DFT results

| Compound | Symmetry | System | Method | Result |
|---|---|---|---|---|
| gamma-MgH2 | Pbcn | started as Pbcn | PBE0 | calculated band gap 5.47 eV |
| Nb5Mo | Cmmm | -3.6% strain along [010], no Poisson relaxation | DFT-HSE06 | calculated band gap 0.00 eV |
| Sr2Cu2CoO2S2 | I4/mmm | - | vdW-DF | net moment 0.25 μB/atom |
| Ge3Si11 | R3m | - | DFT-PBEsol | volume 20.5 Å³/atom |
| BaLaZr2O5 | P4/mmm | - | PBEsol+U | calculated band gap 0.00 eV |
| CsLiPdO2 | C2/m | - | DFT-PBEsol | volume 18.1 Å³/atom |
| TiRu4Al3 | P4/mmm | - | MS0 | energy of formation -0.83 eV/atom |
| RbK2TlCl4 | P2/m | - | AK13 | calculated band gap 6.23 eV |